compound; symmetry; system; method; result
Tl₂SnF₂Cl₄; C2/m, monoclinic; biaxial ε∥ = -1%, (001) plane; r2SCAN+rVV10; "longest distance from Tl to its first shell of neighbours 2.924 Å; strain normal to the (001) plane 1.099 %"
TlKIn₂O₂; Cm, monoclinic; P = 8 GPa; r2SCAN meta-GGA; "longest distance from Tl to its first shell of neighbours 3.619 Å; change in volume -17.67 %"